Computed values

When half-Heusler TiRhSb (space group F-43m) is calculated with r²SCAN, the energy needed to release solid antimony is 1.20 eV per Sb atom and the mass of antimony liberated in step 1 relative to initial sample mass is 44.7 %.
We ran r²SCAN+rVV10 on RaBa2Sb2 (space group P-3m1) (remark: the crystal is unstable) and found that its energy needed to release solid antimony is 2.12 eV per Sb atom.